Mo in Im3̄m, O_i at the 71° mixed 1/2⟨111⟩ dislocation, Burgers vector 1/2⟨111⟩, line along ⟨111⟩, glide plane (110), one defect per 8.1 Å of line by DFT-PBEsol -> distance from O to its nearest atom (at the core) 2.05 Å, Löwdin charge of O (at the core) -0.60 e, distance of its best site from the core's centre 1.8 Å, excess Voronoi volume of its best site in the clean core 6.2 %